{"formula": "Ru-Co compound Ru2Co5", "case": "(0001) thin film, t_film ≈ 14 Å, surface ∥ parent {111}_cubic", "xc": "MS1", "theoretical electronic band gap [eV]": 0.00}
{"formula": "U-Pt compound UPt3", "sg": "P63/mmc, No. 194", "case": "(10-10) facet, film thickness 9.8 Å", "expt.": "bulk UPt3 (P63/mmc): band gap 0 eV (a metal, no gap)", "xc": "MVS", "theoretical electronic band gap [eV]": 0.00}
{"formula": "Nb-Cu compound Nb3Cu2", "sg": "I4/mmm, No. 139", "xc": "DFT-PBEsol", "theoretical electronic band gap [eV]": 0.00}
{"formula": "PbCd2Se3", "sg": "C2/c", "case": "(010) surface, 18.5 Å film", "xc": "DFT-HSE06", "theoretical electronic band gap [eV]": 1.02}
{"formula": "CdMgSSe", "sg": "Pmn21, No. 31", "xc": "rev-vdW-DF2", "theoretical electronic band gap [eV]": 1.28}
{"formula": "Cs2CuMnCl6", "sg": "I4/mmm", "xc": "DFT-r2SCAN", "theoretical electronic band gap [eV]": 0.00}
{"formula": "holmium platinum silicide (HoPtSi)", "sg": "Pnma, No. 62", "case": "(100) facet, film thickness 3.5 Å", "xc": "DFT-PBEsol", "theoretical electronic band gap [eV]": 0.00}
{"formula": "U2SbN2", "sg": "I4/mmm", "case": "(101) surface, 7.3 Å film", "xc": "HISS", "remark": "doubtful", "theoretical electronic band gap [eV]": 0.52}